Relaxed structures from a DFT study of interstitial H near the interface of Al2O3 on Ge(001)

They can include metastable forms and reference structures, such as a clean host or a free molecule. Learned potentials proposed many of the starting structures, and made any amorphous part.

A periodic cell (Al104Ge192H9O180, charge +1), relaxed in HSE06:
485
Lattice="11.3521 11.3521 0 -11.3521 11.3521 0 0.9681 0.4424 29.8057" pbc="T T T"
O -2.821 8.743 0.077
O 8.533 8.741 0.077
Ge -6.345 10.559 0.423
Ge 5.007 10.558 0.422
Ge -9.295 13.308 0.518
Ge 2.055 13.308 0.515
Ge -6.968 15.588 0.476
Ge 4.384 15.588 0.475
Ge -0.758 4.88 0.73
Ge -3.889 12.779 0.667
Ge 7.462 12.779 0.666
Ge -0.758 16.231 0.729
Ge 1.073 6.555 0.802
Ge -3.885 7.452 0.813
Ge 1.074 17.906 0.802
Ge -3.884 18.802 0.814
Ge -1.476 9.71 0.856
Ge -1.475 21.061 0.857
Ge 0.305 3.046 1.924
Ge 3.076 5.756 1.948
Ge -8.013 11.652 1.89
Ge 3.337 11.653 1.885
Ge -5.381 14.295 1.911
Ge 5.969 14.294 1.91
Ge 0.305 14.397 1.922
Ge 3.075 17.106 1.949
Ge -5.516 8.803 1.976
Ge 5.837 8.802 1.975
Ge -2.507 5.855 2.091
Ge 0.246 8.487 2.065
Ge -2.506 17.205 2.092
Ge 0.246 19.837 2.066
Ge -2.574 11.43 2.167
Ge 8.777 11.429 2.166
Ge -9.598 10.126 3.218
Ge 1.754 10.13 3.215
Ge -6.885 7.265 3.324
Ge 4.468 7.266 3.324
Ge -1.068 1.561 3.374
Ge -4.022 4.417 3.355
Ge -1.066 12.913 3.375
Ge -4.018 15.767 3.358
Ge 1.76 4.327 3.459
Ge -4.016 10.022 3.526
Ge 7.336 10.021 3.527
Ge -6.726 12.953 3.482
Ge 4.622 12.953 3.479
Ge 1.76 15.677 3.46
Ge -1.171 7.245 3.606
Ge -1.169 18.593 3.608
Ge -2.556 2.986 4.765
Ge -5.419 5.864 4.775
Ge 5.937 5.864 4.774
Ge -8.27 8.69 4.761
Ge 3.085 8.698 4.756
Ge -10.993 11.492 4.773
Ge 0.362 11.495 4.774
Ge -2.551 14.338 4.77
Ge 0.311 5.766 4.86
Ge -5.371 11.5 4.9
Ge 5.972 11.497 4.894
Ge -8.189 14.313 4.895
Ge 3.16 14.31 4.897
Ge 0.311 17.112 4.864
Ge -2.584 8.666 4.961
Ge -2.584 20.014 4.96
Ge -1.145 4.378 6.235
Ge 1.694 7.266 6.221
Ge -6.83 10.063 6.229
Ge -1.101 10.117 6.243
Ge 4.519 10.065 6.236
Ge 7.406 12.932 6.25
Ge -1.137 15.721 6.245
Ge -6.789 15.789 6.246
Ge 4.56 15.788 6.247
Ge 1.698 18.602 6.231
Ge -1.1 21.465 6.243
Ge -4.009 7.216 6.292
Ge -9.62 12.888 6.27
Ge -3.93 12.928 6.261
Ge 1.736 12.884 6.277
Ge -4.007 18.566 6.295
Ge 3.138 5.865 7.64
Ge 0.275 2.973 7.653
Ge -2.549 5.797 7.67
Ge -5.419 8.667 7.677
Ge 0.275 8.662 7.665
Ge 5.935 8.665 7.679
Ge -8.21 11.468 7.679
Ge -2.51 11.52 7.687
Ge 3.142 11.466 7.692
Ge 8.816 11.513 7.666
Ge 0.283 14.317 7.667
Ge -5.367 14.356 7.664
Ge 5.973 14.351 7.664
Ge -2.546 17.145 7.67
Ge 3.13 17.191 7.662
Ge 0.272 20.002 7.665
Ge 1.689 4.448 9.039
Ge -1.152 1.589 9.081
Ge -3.952 4.39 9.09
Ge -1.151 7.24 9.096
Ge -6.821 7.251 9.09
Ge 4.533 7.253 9.098
Ge -3.965 10.084 9.079
Ge 1.702 10.063 9.079
Ge 7.383 10.083 9.085
Ge -6.782 12.9 9.079
Ge -1.109 12.924 9.119
Ge 4.564 12.908 9.093
Ge -3.94 15.736 9.098
Ge 1.707 15.754 9.079
Ge -1.143 18.578 9.104
Ge 1.712 21.409 9.064
Ge 3.128 3.015 10.436
Ge 11.608 11.467 10.431
Ge 0.298 5.842 10.529
Ge 5.992 5.832 10.463
Ge 8.781 8.648 10.526
Ge -2.571 8.66 10.53
Ge 3.095 8.652 10.501
Ge -5.329 11.535 10.539
Ge 0.324 11.5 10.498
Ge 6.004 11.52 10.539
Ge -2.539 14.326 10.537
Ge 3.096 14.295 10.507
Ge 8.79 14.328 10.536
Ge 0.299 17.166 10.532
Ge 5.98 17.183 10.463
Ge 3.081 19.986 10.502
Ge 1.452 1.773 11.758
Ge 4.571 4.408 11.833
Ge -6.786 10.032 11.837
Ge 4.564 15.744 11.818
Ge -1.122 4.391 11.927
Ge -3.996 7.211 11.947
Ge -1.121 10.121 11.879
Ge 4.509 10.087 11.872
Ge 10.215 10.114 11.89
Ge -1.089 15.706 11.95
Ge 7.349 7.221 11.958
Ge 1.694 7.284 11.977
Ge -3.895 12.913 12.019
Ge 1.694 12.879 11.998
Ge 7.43 12.916 12.014
Ge 1.697 18.607 11.979
H -8.975 12.189 12.794
Ge -2.525 5.799 13.335
Ge 3.178 5.789 13.259
Ge -5.464 8.641 13.323
Ge 5.859 8.668 13.306
Ge -5.397 14.395 13.308
Ge 5.936 14.401 13.317
Ge -2.513 17.141 13.324
Ge 3.179 17.115 13.263
Ge 0.275 20.117 13.346
Ge 0.268 8.783 13.361
Ge 3.139 11.435 13.398
Ge -2.388 11.512 13.428
Ge 8.939 11.513 13.42
Ge 0.145 2.94 13.488
Ge 0.214 14.227 13.458
Ge -7.956 11.177 13.646
Ge 1.811 4.325 14.645
Ge -3.988 10.093 14.605
Ge 7.343 10.095 14.603
Ge -1.16 7.322 14.692
Ge 4.645 12.853 14.725
Ge 1.801 15.663 14.653
Ge -1.165 18.675 14.694
Ge 4.477 7.208 14.766
Ge -6.633 12.876 14.798
Ge -3.881 15.682 14.784
Ge 7.468 15.675 14.778
Ge 4.479 18.535 14.767
Ge 1.646 10.157 14.925
Ge 1.62 21.441 14.987
Ge -1.213 12.99 15.148
Ge 10.105 12.978 15.149
Ge 0.418 5.897 15.841
Ge 0.407 17.235 15.838
Ge -5.074 6.05 16.008
Ge 6.272 6.06 16.001
Ge -2.799 8.579 16.048
Ge 8.545 8.588 16.043
Ge -4.843 11.838 16.026
Ge 6.436 11.842 15.985
Ge -8.255 14.144 16.121
Ge 3.105 14.144 16.122
Ge 2.778 8.359 16.166
Ge 2.781 19.657 16.195
Ge -3.403 13.841 16.404
Ge 7.896 13.833 16.408
Ge 0.568 0.453 16.586
Ge 0.579 11.796 16.579
O -3.888 7.246 16.675
O 7.463 7.249 16.672
O 1.504 7.06 16.828
O 1.504 18.383 16.84
H -0.306 5.205 17.011
H -0.328 16.549 17.006
O 1.766 1.91 17.096
O 1.769 13.262 17.099
O -2.258 9.502 17.391
O 9.096 9.503 17.388
H -5.369 11.486 17.403
H 5.922 11.489 17.367
O -4.959 14.491 17.378
O 6.38 14.492 17.383
O -7.755 9.099 17.476
O 3.593 9.117 17.47
O 3.586 3.544 17.647
O 5.793 5.844 17.723
O 3.587 14.895 17.654
O 5.792 17.194 17.729
O 0.356 10.993 18.082
O -2.636 13.685 18.071
O 8.701 13.674 18.061
O 0.353 22.35 18.086
O -4.874 9.145 18.21
O 6.478 9.149 18.207
Al -6.093 15.574 18.407
Al 5.248 15.574 18.413
Al 1.837 3.153 18.588
Al 0.991 6.749 18.598
Al -4.751 7.347 18.563
Al 6.6 7.35 18.559
Al 1.84 14.497 18.589
Al 0.986 18.093 18.607
Al -6.564 9.166 18.704
Al 4.785 9.171 18.696
O 1.693 5.083 18.805
O 1.688 16.43 18.816
O 0.055 3.058 18.984
Al -2.994 9.36 19.003
Al 8.357 9.361 18.999
Al 7.047 13.749 18.994
Al -4.298 13.752 18.989
O 0.059 14.405 18.994
O 1.262 8.321 19.181
O -5.555 12.602 19.203
O 5.795 12.596 19.201
O 1.257 19.673 19.171
O -0.6 6.196 19.331
O -0.604 17.543 19.337
O -3.206 7.567 19.392
Al 0.346 9.775 19.385
O -3.208 18.92 19.39
Al 0.343 21.126 19.387
Al 9.864 13.568 19.55
O -6.289 7.669 19.586
O 5.06 7.672 19.579
Al -1.482 13.567 19.556
O -4.757 15.287 19.733
O 6.588 15.285 19.735
O 4.365 4.771 19.828
O -1.285 9.152 19.837
O 4.362 16.128 19.836
O -1.287 20.503 19.837
O -6.895 10.389 19.929
O 4.457 10.387 19.93
Al -0.158 4.572 20.04
Al -0.155 15.919 20.046
O -3.639 10.645 20.056
O 7.715 10.645 20.055
O 2.493 3.007 20.229
Al -5.321 11.28 20.223
Al 6.031 11.275 20.221
O 2.495 14.357 20.234
Al 2.71 4.921 20.335
Al -1.562 7.425 20.334
Al 2.707 16.27 20.343
Al -1.565 18.777 20.334
O -3.241 13.23 20.354
O 8.111 13.233 20.354
O -1.085 12.042 20.562
O 10.266 12.044 20.558
O -1.588 3.729 20.685
O 1.361 10.688 20.695
O -1.586 15.079 20.692
O 1.361 22.039 20.694
O 2.952 6.57 21.082
Al -8.253 10.47 21.093
Al 3.099 10.468 21.093
Al -5.732 15.77 21.142
Al 5.619 15.77 21.146
O 2.948 17.924 21.085
O 1.062 4.958 21.276
Al 4.526 7.49 21.27
O 1.061 16.309 21.286
Al 4.524 18.84 21.275
Al -2.804 11.655 21.358
Al 8.546 11.655 21.358
Al -2.948 14.459 21.617
Al 8.407 14.461 21.618
O 5.652 6.118 21.696
O -0.19 7.36 21.718
Al 0.272 11.783 21.657
Al 11.623 11.785 21.655
O 5.651 17.469 21.703
O -0.19 18.714 21.718
O -2.579 6.968 21.819
O -2.58 18.32 21.819
Al 2.726 2.383 21.877
Al 1.393 6.602 21.926
Al 2.727 13.732 21.88
Al 1.391 17.954 21.931
O -7.837 8.984 22.006
O 3.515 8.982 22.006
O -5.089 11.51 21.993
O 6.265 11.51 21.992
O -7.9 11.998 22.014
O 3.453 11.996 22.015
O -5.109 8.5 22.115
O 6.242 8.499 22.112
O -6.79 14.645 22.063
O 4.566 14.641 22.067
O 0.972 1.885 22.323
Al -4.281 6.968 22.286
Al 7.07 6.967 22.285
O 0.973 13.236 22.326
O -4.096 15.559 22.332
O 7.259 15.56 22.332
O -2.539 13.013 22.578
O 8.816 13.013 22.577
O -2.853 10.327 22.678
O 8.5 10.327 22.677
Al -1.317 7.091 23.057
Al -4.591 9.856 23.111
Al 6.761 9.855 23.11
Al -6.445 11.941 23.063
Al 4.909 11.94 23.062
Al -1.318 18.443 23.056
O -0.076 10.877 23.156
O 11.276 10.878 23.154
O 2.577 3.239 23.499
O 2.579 14.589 23.501
O 1.706 6.689 23.586
O 1.705 18.045 23.59
Al -7.497 9.057 23.762
Al 3.855 9.057 23.762
Al -7.054 14.798 23.812
Al 4.3 14.796 23.815
O -6.24 10.367 23.867
O 5.113 10.366 23.865
Al 0.899 2.682 24.05
O -3.961 6.428 23.953
Al -1.589 10.238 23.967
Al 9.763 10.237 23.966
O -3.962 17.779 23.951
Al 0.899 14.034 24.051
Al -4.246 15.927 24.094
Al 7.108 15.927 24.095
O -0.974 5.775 24.231
O -1.347 8.445 24.174
O -0.974 17.127 24.231
O -1.348 19.798 24.174
O -6.525 13.168 24.312
Al -2.485 13.177 24.292
O 4.829 13.165 24.313
Al 8.868 13.177 24.292
O -1.055 2.884 24.422
O 4.429 7.585 24.385
O -1.056 14.236 24.423
O 4.429 18.936 24.384
O -6.052 16.113 24.524
O 5.302 16.112 24.526
O -8.763 10.012 24.637
O 2.59 10.012 24.637
Al 1.048 10.903 24.562
O -3.982 14.105 24.553
O 7.372 14.105 24.552
Al 1.047 22.255 24.561
Al 0.77 5.914 24.726
Al 0.769 17.266 24.727
O -4.22 9.104 24.834
O 7.133 9.103 24.833
O 1.316 1.224 25.05
O -2.323 11.552 24.987
O 9.03 11.551 24.986
O 1.316 12.576 25.052
O 0.87 4.229 25.179
O 0.87 15.581 25.179
Al -1.42 4.385 25.386
Al 4.896 6.329 25.436
Al -3.717 7.455 25.372
Al 7.636 7.453 25.371
Al -1.422 15.737 25.386
Al 4.896 17.681 25.436
O -0.138 10.055 25.579
O -0.137 21.407 25.578
O -3.198 4.696 25.663
O -3.199 16.048 25.662
Al -0.638 8.246 25.934
Al -0.638 19.598 25.933
O 0.665 6.976 26.137
Al -6.178 12.808 26.054
Al 5.175 12.806 26.055
O 0.664 18.328 26.138
O -4.773 11.718 26.171
O 6.58 11.716 26.171
Al -4.937 9.964 26.263
Al 6.415 9.962 26.263
Al -4.048 14.573 26.308
Al 7.305 14.572 26.307
O -2.312 7.626 26.403
Al -8.111 10.143 26.361
Al 3.242 10.142 26.361
O -2.312 18.977 26.402
O -5.019 6.874 26.469
O 6.333 6.873 26.468
O -7.636 11.928 26.462
O 3.716 11.927 26.464
O 2.753 3.091 26.671
O 3.762 5.87 26.718
Al -2.957 11.659 26.715
Al 8.396 11.657 26.715
O 2.752 14.444 26.672
O 3.761 17.223 26.718
Al -9.238 12.786 26.753
Al 2.115 12.787 26.756
O -5.683 14.308 26.815
O 5.671 14.306 26.815
O -2.831 13.481 26.871
O 8.523 13.479 26.87
Al 0.903 3.83 26.954
O -0.907 4.046 27.042
O 2.756 8.504 26.963
O -6.479 9.599 26.951
O 4.874 9.598 26.951
Al 0.902 15.183 26.954
O -0.908 15.399 27.042
O 2.755 19.857 26.963
O -9.666 10.966 27.217
O 1.685 10.965 27.217
Al 2.141 6.832 27.264
O 7.909 9.949 27.316
O -3.444 9.951 27.316
Al 2.14 18.186 27.264
Al -0.096 10.562 27.426
Al -0.095 21.914 27.426
O 0.574 2.157 27.478
O 0.573 13.51 27.479
Al 3.439 4.351 27.618
O -0.653 8.899 27.646
O -1.378 11.73 27.575
O 9.975 11.729 27.575
Al 3.437 15.704 27.619
O -0.653 20.25 27.645
Al -1.221 13.616 27.749
Al 10.132 13.615 27.748
O 1.761 5.087 27.864
Al -2.38 8.655 27.928
Al 8.972 8.654 27.928
O 1.76 16.44 27.863
Al -4.968 6.824 28.275
Al 6.385 6.823 28.275
Al 3.878 8.614 28.426
Al 3.878 19.967 28.426
O -3.359 7.462 28.898
H -5.811 10.512 28.874
H 5.542 10.51 28.873
O -5.124 16.548 28.882
O 6.227 16.549 28.882
O -3.359 18.813 28.898
O 2.545 7.322 28.969
Al -9.225 11.035 28.982
Al 2.127 11.034 28.981
O -8.772 12.711 29.001
O 2.58 12.711 28.997
O 2.545 18.674 28.969
O -6.109 7.794 29.065
O 5.243 7.793 29.065
H -0.377 5.031 29.168
H -0.378 16.383 29.167
O 0.414 10.777 29.291
O 0.414 22.128 29.291
O 3.947 3.767 29.37
O -8.059 9.923 29.446
O 3.293 9.922 29.445
O -1.779 13.947 29.402
O 9.573 13.946 29.402
O 3.946 15.12 29.368
O -4.066 12.104 29.69
O 7.286 12.103 29.689

A periodic cell (Al104Ge192H9O180, net moment 1 μB), relaxed in HSE06:
485
Lattice="11.3521 11.3521 0 -11.3521 11.3521 0 0.9681 0.4424 29.8057" pbc="T T T"
O -2.824 8.747 0.073
O 8.531 8.743 0.073
Ge -6.347 10.563 0.427
Ge 5.005 10.563 0.423
Ge -9.298 13.311 0.519
Ge 2.051 13.312 0.512
Ge -6.97 15.591 0.477
Ge 4.381 15.591 0.475
Ge -0.761 4.885 0.735
Ge -3.892 12.783 0.67
Ge 7.46 12.782 0.668
Ge -0.76 16.237 0.732
Ge 1.072 6.559 0.804
Ge -3.888 7.456 0.814
Ge 7.466 7.453 0.814
Ge 1.072 17.91 0.804
Ge -1.479 9.714 0.856
Ge -1.477 21.063 0.857
Ge 0.302 3.049 1.925
Ge -8.016 11.657 1.893
Ge 3.331 11.661 1.881
Ge -5.384 14.299 1.914
Ge 5.966 14.299 1.91
Ge 0.301 14.401 1.923
Ge 3.073 5.759 1.95
Ge -5.518 8.807 1.979
Ge 5.836 8.806 1.974
Ge 3.072 17.11 1.951
Ge -2.511 5.861 2.093
Ge 0.242 8.492 2.066
Ge -2.508 17.209 2.094
Ge 0.244 19.841 2.069
Ge -2.577 11.433 2.169
Ge 8.775 11.432 2.167
Ge -9.602 10.131 3.223
Ge 1.748 10.14 3.211
Ge -6.888 7.27 3.327
Ge 4.467 7.271 3.324
Ge -1.07 1.564 3.376
Ge -4.026 4.422 3.356
Ge -1.07 12.918 3.377
Ge -4.021 15.772 3.36
Ge 1.758 4.33 3.461
Ge -4.019 10.027 3.53
Ge 7.334 10.024 3.527
Ge -6.729 12.958 3.486
Ge 4.614 12.959 3.477
Ge 1.756 15.68 3.462
Ge -1.175 7.25 3.608
Ge -1.172 18.596 3.611
Ge 3.082 8.71 4.748
Ge -2.56 2.992 4.764
Ge -5.422 5.869 4.778
Ge 5.934 5.868 4.776
Ge -8.272 8.695 4.766
Ge -10.996 11.498 4.777
Ge 0.357 11.5 4.777
Ge -2.555 14.342 4.774
Ge 0.308 5.771 4.86
Ge -5.376 11.504 4.905
Ge 5.964 11.501 4.888
Ge -8.193 14.317 4.9
Ge 3.157 14.316 4.9
Ge 0.309 17.117 4.868
Ge -2.588 8.67 4.965
Ge -2.587 20.019 4.963
Ge -1.147 4.381 6.236
Ge 1.693 7.281 6.208
Ge -6.836 10.07 6.237
Ge -1.107 10.124 6.248
Ge 4.517 10.069 6.235
Ge 7.397 12.934 6.24
Ge -1.14 15.725 6.249
Ge -6.793 15.795 6.248
Ge 1.694 18.609 6.237
Ge -1.105 21.47 6.247
Ge -4.013 7.222 6.298
Ge -9.623 12.893 6.277
Ge -3.936 12.934 6.266
Ge 1.733 12.888 6.28
Ge 4.556 15.794 6.25
Ge -4.009 18.569 6.298
Ge 3.13 5.881 7.628
Ge 0.27 2.979 7.657
Ge -2.551 5.801 7.671
Ge -5.424 8.672 7.684
Ge 0.275 8.667 7.661
Ge 5.933 8.669 7.681
Ge -8.216 11.473 7.69
Ge -2.52 11.523 7.695
Ge 3.142 11.47 7.693
Ge 8.805 11.523 7.657
Ge 0.279 14.32 7.671
Ge -5.376 14.358 7.67
Ge 5.974 14.356 7.662
Ge -2.548 17.149 7.676
Ge 3.129 17.199 7.668
Ge 0.272 20.012 7.671
Ge 1.692 4.465 9.026
Ge -3.953 4.393 9.092
Ge -1.147 7.245 9.094
Ge -6.827 7.26 9.102
Ge 4.53 7.253 9.095
Ge -3.978 10.092 9.092
Ge 1.702 10.065 9.078
Ge 7.384 10.088 9.083
Ge -6.798 12.917 9.092
Ge -1.114 12.927 9.123
Ge 4.565 12.914 9.093
Ge 10.191 12.939 9.074
Ge -3.944 15.738 9.101
Ge 1.704 15.759 9.082
Ge -1.145 18.584 9.107
Ge 1.697 21.424 9.079
Ge 3.086 3.027 10.427
Ge 11.607 11.509 10.431
Ge 0.295 5.84 10.526
Ge 5.984 5.83 10.468
Ge -2.569 8.661 10.524
Ge 3.094 8.652 10.503
Ge 8.784 8.659 10.529
Ge 0.325 11.502 10.497
Ge 6.006 11.524 10.54
Ge -2.546 14.326 10.543
Ge 3.1 14.303 10.507
Ge 8.795 14.332 10.534
Ge 0.297 17.173 10.537
Ge 5.986 17.191 10.465
Ge 3.079 20.005 10.512
Ge -5.355 11.534 10.553
Ge 1.508 1.734 11.784
Ge 4.559 4.392 11.822
Ge 4.566 15.755 11.821
Ge -1.11 4.381 11.932
Ge -3.978 7.208 11.95
Ge -6.797 10.033 11.875
Ge -1.121 10.121 11.876
Ge 4.51 10.088 11.87
Ge 10.229 10.128 11.88
Ge -1.093 15.708 11.949
Ge 7.348 7.224 11.952
Ge 1.694 7.278 11.976
Ge -3.906 12.911 12.022
Ge 1.698 12.883 11.993
Ge 7.434 12.92 12.013
Ge 1.696 18.615 11.982
H -8.904 12.148 12.746
Ge -2.515 5.791 13.321
Ge 3.176 5.777 13.257
Ge -5.452 8.635 13.308
Ge 5.861 8.669 13.305
Ge -5.424 14.374 13.318
Ge 5.939 14.406 13.314
Ge -2.522 17.139 13.324
Ge 3.185 17.131 13.269
Ge 0.267 8.78 13.358
Ge 3.14 11.437 13.396
Ge -2.39 11.511 13.426
Ge 8.945 11.515 13.418
Ge 0.276 20.127 13.351
Ge 0.161 2.925 13.452
Ge 0.222 14.23 13.451
Ge -7.892 11.076 13.765
Ge 1.809 4.305 14.639
Ge -3.992 10.095 14.603
Ge 7.346 10.096 14.6
Ge 1.802 15.671 14.649
Ge -1.16 7.315 14.689
Ge 4.647 12.858 14.723
Ge -1.167 18.671 14.688
Ge 4.478 7.202 14.757
Ge -6.626 12.832 14.825
Ge -3.892 15.672 14.776
Ge 7.468 15.683 14.776
Ge 4.476 18.569 14.766
Ge 1.648 10.153 14.921
Ge 1.627 21.437 14.999
Ge -1.205 12.996 15.139
Ge 10.119 12.989 15.136
Ge 0.425 5.888 15.831
Ge 0.39 17.22 15.842
Ge -5.085 6.06 15.998
Ge 6.269 6.054 15.997
Ge -2.798 8.578 16.042
Ge 8.545 8.583 16.039
Ge -4.812 11.849 16.037
Ge 6.442 11.849 15.978
Ge -8.245 14.13 16.121
Ge 3.103 14.148 16.117
Ge 2.783 8.355 16.16
Ge 2.758 19.656 16.209
Ge -3.383 13.844 16.404
Ge 7.914 13.833 16.394
Ge 0.569 0.444 16.587
Ge 0.581 11.794 16.573
O -3.89 7.246 16.677
O 7.456 7.249 16.673
O 1.508 7.058 16.823
O 1.479 18.354 16.858
H -0.301 5.21 17.009
H -0.353 16.513 16.991
O 1.77 1.904 17.102
O 1.773 13.26 17.099
O -2.256 9.493 17.392
O 9.096 9.492 17.39
H -5.297 11.464 17.419
H 5.925 11.486 17.357
O -4.953 14.493 17.385
O 6.383 14.49 17.383
O -7.773 9.065 17.509
O 3.594 9.111 17.47
O 3.585 3.543 17.65
O 5.788 5.842 17.722
O 3.585 14.896 17.655
O 5.792 17.193 17.725
O 0.357 10.993 18.081
O -2.625 13.697 18.078
O 8.706 13.674 18.059
O 0.345 22.351 18.096
O -4.873 9.142 18.214
O 6.479 9.149 18.212
Al -6.093 15.57 18.404
Al 5.252 15.572 18.407
Al 1.843 3.147 18.581
Al 0.989 6.748 18.587
Al -4.745 7.341 18.554
Al 6.601 7.345 18.551
Al 1.845 14.491 18.589
Al 0.977 18.086 18.613
Al -6.563 9.157 18.709
Al 4.786 9.168 18.694
O 1.69 5.083 18.807
O 1.679 16.42 18.831
O 0.059 3.055 18.983
Al -2.999 9.358 18.999
Al 8.353 9.357 18.998
Al 7.05 13.749 18.986
Al -4.295 13.757 18.988
O 0.066 14.395 19.002
O 1.258 8.318 19.18
O -5.561 12.618 19.224
O 5.794 12.6 19.209
O 1.247 19.662 19.189
O -0.6 6.195 19.33
O -0.609 17.534 19.345
O -3.205 7.564 19.393
Al 0.344 9.774 19.379
O -3.211 18.915 19.392
Al 0.339 21.121 19.387
Al 9.867 13.567 19.542
O -6.278 7.663 19.593
O 5.061 7.67 19.578
Al -1.478 13.567 19.557
O -4.749 15.293 19.739
O 6.596 15.284 19.737
O 4.367 4.768 19.829
O -1.287 9.153 19.839
O 4.365 16.122 19.835
O -1.292 20.5 19.842
O -6.891 10.386 19.932
O 4.458 10.385 19.93
Al -0.153 4.57 20.033
Al -0.145 15.912 20.048
O -3.64 10.646 20.054
O 7.715 10.643 20.055
O 2.493 3.006 20.229
Al -5.322 11.283 20.223
Al 6.031 11.274 20.219
O 2.499 14.351 20.237
Al 2.71 4.919 20.332
Al -1.562 7.425 20.33
O 8.113 13.229 20.348
Al 2.71 16.264 20.347
Al -1.568 18.772 20.333
O -3.238 13.229 20.354
O -1.084 12.039 20.564
O 10.269 12.044 20.559
O -1.586 3.729 20.68
O 1.362 10.686 20.694
O -1.579 15.075 20.698
O 1.362 22.036 20.697
O 2.952 6.568 21.082
Al -8.251 10.467 21.091
Al 3.1 10.466 21.09
Al -5.732 15.77 21.14
Al 5.621 15.767 21.143
O 2.953 17.917 21.091
O 1.062 4.956 21.277
Al 4.525 7.487 21.266
O 1.065 16.303 21.297
Al 4.528 18.835 21.277
Al -2.801 11.654 21.355
Al 8.553 11.655 21.351
Al -2.948 14.46 21.614
Al 8.406 14.461 21.607
O 5.65 6.116 21.701
O -0.189 7.361 21.718
Al 0.274 11.78 21.656
Al 11.626 11.784 21.653
O 5.652 17.464 21.709
O -0.19 18.71 21.721
O -2.578 6.967 21.819
O -2.58 18.319 21.822
Al 2.729 2.382 21.875
Al 1.393 6.6 21.923
Al 2.728 13.728 21.881
Al 1.393 17.952 21.932
O -7.836 8.981 22.007
O 3.515 8.98 22.005
O -5.09 11.503 21.997
O 6.262 11.503 21.993
O -7.9 11.996 22.015
O 3.452 11.992 22.017
O -5.109 8.496 22.119
O 6.243 8.498 22.114
O -6.787 14.642 22.064
O 4.569 14.639 22.068
O 0.974 1.883 22.324
Al -4.279 6.965 22.285
Al 7.069 6.966 22.285
O 0.974 13.232 22.329
O -4.092 15.56 22.335
O 7.264 15.559 22.333
O -2.541 13.012 22.578
O 8.814 13.014 22.573
O -2.851 10.326 22.676
O 8.501 10.328 22.675
Al -1.316 7.091 23.055
Al -4.592 9.857 23.108
Al 6.761 9.857 23.106
Al -6.446 11.938 23.063
Al 4.908 11.937 23.062
Al -1.317 18.443 23.056
O -0.075 10.876 23.156
O 11.276 10.879 23.154
O 2.579 3.238 23.499
O 2.581 14.586 23.503
O 1.705 6.688 23.584
O 1.705 18.048 23.592
Al -7.497 9.056 23.762
Al 3.856 9.055 23.761
Al -7.052 14.797 23.811
Al 4.302 14.795 23.814
O -6.241 10.365 23.87
O 5.113 10.364 23.868
Al 0.9 2.681 24.048
O -3.959 6.427 23.953
Al -1.589 10.237 23.965
Al 9.763 10.238 23.963
O -3.964 17.779 23.953
Al 0.9 14.033 24.051
Al -4.245 15.926 24.095
Al 7.109 15.926 24.093
O -0.974 5.775 24.23
O -1.347 8.445 24.174
O -0.975 17.128 24.232
O -1.348 19.798 24.174
O -6.524 13.166 24.312
Al -2.486 13.176 24.29
O 4.83 13.163 24.313
Al 8.868 13.177 24.286
O -1.055 2.883 24.42
O 4.428 7.584 24.388
O -1.056 14.235 24.423
O 4.428 18.935 24.386
O -6.051 16.111 24.526
O 5.303 16.111 24.527
O -8.763 10.012 24.637
O 2.59 10.011 24.637
Al 1.048 10.903 24.563
O -3.982 14.104 24.555
O 7.372 14.103 24.552
Al 1.047 22.256 24.561
Al 0.77 5.914 24.724
Al 0.768 17.267 24.727
O -4.218 9.104 24.833
O 7.134 9.104 24.831
O -2.322 11.551 24.986
O 9.031 11.553 24.984
O 1.317 1.224 25.051
O 1.316 12.576 25.054
O 0.87 4.229 25.177
O 0.87 15.581 25.177
Al -1.42 4.384 25.383
Al 4.896 6.328 25.437
Al -3.716 7.455 25.37
Al 7.635 7.455 25.37
Al -1.422 15.736 25.384
Al 4.896 17.68 25.436
O -0.137 10.055 25.579
O -0.136 21.408 25.579
O -3.197 4.694 25.661
O -3.199 16.047 25.662
Al -0.639 8.246 25.933
Al -0.639 19.599 25.932
O 0.665 6.976 26.135
Al -6.177 12.807 26.054
Al 5.176 12.805 26.054
O 0.663 18.329 26.138
O -4.773 11.717 26.169
O 6.58 11.716 26.169
Al -4.938 9.963 26.261
Al 6.416 9.962 26.26
Al -4.048 14.572 26.308
Al 7.305 14.571 26.306
O -2.312 7.626 26.403
Al -8.111 10.143 26.361
Al 3.242 10.142 26.36
O -2.312 18.978 26.402
O -5.018 6.874 26.467
O 6.334 6.873 26.468
O -7.636 11.929 26.463
O 3.716 11.928 26.464
O 2.752 3.092 26.672
O 3.761 5.87 26.719
Al -2.957 11.658 26.714
Al 8.396 11.658 26.713
O 2.751 14.445 26.672
O 3.76 17.223 26.717
Al -9.238 12.787 26.755
Al 2.115 12.787 26.759
O -5.682 14.306 26.815
O 5.672 14.305 26.814
O -6.479 9.599 26.948
O 4.874 9.598 26.947
O -2.831 13.479 26.872
O 8.522 13.479 26.871
Al 0.902 3.83 26.953
O -0.908 4.046 27.04
O 2.755 8.504 26.961
Al 0.9 15.183 26.953
O -0.909 15.399 27.04
O 2.754 19.858 26.961
O -9.666 10.967 27.217
O 1.685 10.965 27.216
Al 2.139 6.834 27.264
O 7.91 9.95 27.313
O -3.444 9.95 27.314
Al 2.138 18.187 27.264
Al -0.096 10.562 27.426
Al -0.095 21.914 27.426
O 0.573 2.159 27.478
O 0.571 13.511 27.478
Al 3.436 4.353 27.622
O -0.652 8.898 27.645
O -1.377 11.729 27.573
O 9.976 11.729 27.573
Al 3.434 15.707 27.62
O -0.652 20.251 27.644
Al -1.222 13.615 27.749
Al 10.131 13.615 27.749
O 1.758 5.089 27.862
Al -2.38 8.656 27.93
Al 8.973 8.655 27.93
O 1.757 16.442 27.86
Al -4.968 6.825 28.274
Al 6.385 6.824 28.275
Al 3.876 8.614 28.425
Al 3.876 19.967 28.425
O -3.361 7.463 28.897
H -5.813 10.515 28.878
H 5.541 10.515 28.874
O -5.127 16.549 28.881
O 6.224 16.55 28.88
O -3.359 18.813 28.897
O 2.544 7.323 28.968
Al -9.226 11.037 28.983
Al 2.126 11.036 28.981
O -8.773 12.713 29
O 2.578 12.713 28.991
O 2.544 18.675 28.968
O -6.11 7.795 29.061
O 5.243 7.795 29.061
H -0.377 5.04 29.17
H -0.378 16.392 29.168
O 0.413 10.779 29.29
O 0.413 22.129 29.29
O 3.945 3.77 29.369
O -8.06 9.923 29.442
O 3.293 9.924 29.441
O -1.782 13.947 29.401
O 9.571 13.947 29.401
O 3.943 15.124 29.365
O -4.068 12.107 29.69
O 7.285 12.107 29.687
